Calculated properties

Task: estimate the LDA result for rhombohedral Hf₄Co₂Cu (R-3m) (uniaxial [0001] strain of +2.4%).
Answer: electronic DOS in a window of about ±0.2 eV centered on the Fermi energy 1.001 states/eV per atom

Task: estimate the AM05 result for Cr2Pd3Pt5 (Pm) (spins ferromagnetic).
Answer: electronic DOS in a window of about ±0.2 eV centered on the Fermi energy 1.435 states/eV per atom, spin polarization around the Fermi energy 37.82 % and maximum atom-resolved spin moment 2.659 Bohr magnetons

Q: What does r2SCAN give for rhombohedral titanium (R-3m)?
A: The electronic DOS in a window of about ±0.2 eV centered on the Fermi energy is 1.082 states/eV per atom and the Fermi velocity averaged over the Fermi surface is 2.952 10⁵ m/s.

Task: estimate the HSE06 result for orthorhombic Ge₇C (Pmm2).
Answer: electronic DOS in a window of about ±0.2 eV centered on the Fermi energy 0.016 states/eV per atom

Q: What does LDA give for trigonal Mo₅W₄ (P-3m1)?
A: The electronic DOS in a window of about ±0.2 eV centered on the Fermi energy is 0.541 states/eV per atom.

Q: What does MVS give for W3GeSi5 (I4mm)?
A: The electronic DOS in a window of about ±0.2 eV centered on the Fermi energy is 0.075 states/eV per atom.

Task: estimate the r2SCAN+D3(BJ) result for trigonal Ta₂ZrS₂Se₄ (P3m1).
Answer: electronic DOS in a window of about ±0.2 eV centered on the Fermi energy 0.599 states/eV per atom

Q: What does vdW-DF-cx give for SrCu (I4/mmm)?
A: The electronic DOS in a window of about ±0.2 eV centered on the Fermi energy is 0.419 states/eV per atom and the E − E(P63/mmc) is 164.4 meV/atom.

Q: What does HSE06 give for L12 TiPt3 (Pm-3m) (remark: doubtful)?
A: The electronic DOS in a window of about ±0.2 eV centered on the Fermi energy is 0.214 states/eV per atom and the Fermi velocity averaged over the Fermi surface is 3.498 10⁵ m/s.

Q: What does r2SCAN+rVV10 give for rhombohedral CrAs₂Se₆ (R3)?
A: The electronic DOS in a window of about ±0.2 eV centered on the Fermi energy is 0.582 states/eV per atom, the spin polarization around the Fermi energy is 69.97 % and the maximum atom-resolved spin moment is 2.946 Bohr magnetons.

Q: What does optPBE-vdW give for monoclinic CoIr₂Ge₄ (C2/m)?
A: The electronic DOS in a window of about ±0.2 eV centered on the Fermi energy is 0.394 states/eV per atom, the spin polarization around the Fermi energy is -10.82 % and the maximum atom-resolved spin moment is 0.435 Bohr magnetons.

Task: estimate the HSE06 result for Hf2Ti2IrCu (P4/mmm) (-2.4% biaxial strain in the (001) plane).
Answer: electronic DOS in a window of about ±0.2 eV centered on the Fermi energy 0.367 states/eV per atom

Q: What does PBEsol+SOC give for Ru7Co (Fm-3m)?
A: The electronic DOS in a window of about ±0.2 eV centered on the Fermi energy is 1.056 states/eV per atom.

Task: estimate the r2SCAN result for monoclinic TaWMo₃ (Cm).
Answer: electronic DOS in a window of about ±0.2 eV centered on the Fermi energy 0.446 states/eV per atom

Q: What does LDA give for monoclinic ZrCo₃Ge₂Si₂ (Pm)?
A: The electronic DOS in a window of about ±0.2 eV centered on the Fermi energy is 0.682 states/eV per atom.

Task: estimate the rev-vdW-DF2 result for BiTe (Fm-3m).
Answer: electronic DOS in a window of about ±0.2 eV centered on the Fermi energy 0.800 states/eV per atom, elastic stiffness constant C11 112.2 GPa, elastic stiffness constant C12 18.64 GPa and elastic stiffness constant C44 -0.51 GPa

Q: What does vdW-DF give for trigonal Mo₃CrAl₂C₂ (P3m1)?
A: The electronic DOS in a window of about ±0.2 eV centered on the Fermi energy is 0.643 states/eV per atom.

Q: What does BLYP give for orthorhombic W₂Si₃Ge (Amm2) (+2.4% axial strain along [100] at fixed cross-section)?
A: The electronic DOS in a window of about ±0.2 eV centered on the Fermi energy is 0.109 states/eV per atom.

Q: What does rVV10 give for Ni2CuS6 (C2/m)?
A: The electronic DOS in a window of about ±0.2 eV centered on the Fermi energy is 0.592 states/eV per atom, the G_H is 19.27 GPa, the Hill-averaged Young's modulus is 53.85 GPa and the VRH Poisson's ratio is 0.397.

Q: What does r2SCAN give for orthorhombic Sr₂Ga₂Bi (Cmmm)?
A: The electronic DOS in a window of about ±0.2 eV centered on the Fermi energy is 0.498 states/eV per atom.

Q: What does optB86b-vdW+SOC give for tetragonal CaLaFe₄Ge₄ (P4/mmm) (at the lattice parameters of CaLaRu₄Ge₄)?
A: The electronic DOS in a window of about ±0.2 eV centered on the Fermi energy is 0.719 states/eV per atom.

Task: estimate the GAM result for tetragonal Hf₈Mo (I4/mmm) (at the lattice parameters of Ta₈Mo).
Answer: electronic DOS in a window of about ±0.2 eV centered on the Fermi energy 1.363 states/eV per atom

Task: estimate the vdW-DF2 result for In5AsSb4 (R-3m).
Answer: electronic DOS in a window of about ±0.2 eV centered on the Fermi energy 0.660 states/eV per atom

Q: What does r2SCAN give for tetragonal Ni₅PbAs (P4/mmm) (at the lattice parameters of Ni₅GeAs)?
A: The electronic DOS in a window of about ±0.2 eV centered on the Fermi energy is 0.553 states/eV per atom.

Q: What does r2SCAN+SOC give for cubic Cs₂NaZnF₆ (Fm-3m) (+1% biaxial strain in (111), no Poisson relaxation) (remark: doubtful: the average over energy may be far from the value at the Fermi level itself, and can even change the other way)?
A: The electronic DOS in a window of about ±0.2 eV centered on the Fermi energy is 0.924 states/eV per atom.

Q: What does r2SCAN give for tetragonal Re₄Fe₂PtNi₃ (P4mm) (at the lattice parameters of Mn₄Fe₂PtNi₃)?
A: The electronic DOS in a window of about ±0.2 eV centered on the Fermi energy is 0.919 states/eV per atom, the spin polarization around the Fermi energy is 0.77 % and the maximum atom-resolved spin moment is 2.401 Bohr magnetons.

Q: What does SCAN give for orthorhombic AlB₃N₃P (Amm2)?
A: The electronic DOS in a window of about ±0.2 eV centered on the Fermi energy is 0.144 states/eV per atom.

Task: estimate the mBEEF result for Co3CuAl4 (P2/m) (+1.2% uniaxial strain along [001]).
Answer: electronic DOS in a window of about ±0.2 eV centered on the Fermi energy 0.477 states/eV per atom, E_strain 1.303 meV/atom and stress along the uniaxial loading direction (positive for tension) 3.258 GPa

Task: estimate the SCAN+rVV10 result for beta1-Cu3Al (Fm-3m) (-1.5% biaxial strain in the (110) plane).
Answer: electronic DOS in a window of about ±0.2 eV centered on the Fermi energy 0.248 states/eV per atom, Fermi velocity averaged over the Fermi surface 12.30 10⁵ m/s, E_strain 6.745 meV/atom and mean in-plane stress σ_∥ (positive = tensile) -4.929 GPa

Q: What does HISS give for W3Mo5 (Imm2) (on the lattice of Nb3Mo5)?
A: The electronic DOS in a window of about ±0.2 eV centered on the Fermi energy is 0.364 states/eV per atom.

Task: estimate the PBEsol result for cubic NbWMo₂ (Fm-3m) (at the lattice parameters of NbWCr₂).
Answer: electronic DOS in a window of about ±0.2 eV centered on the Fermi energy 0.478 states/eV per atom

Task: estimate the HISS+SOC result for VPtGe (P21/m).
Answer: electronic DOS in a window of about ±0.2 eV centered on the Fermi energy 0.296 states/eV per atom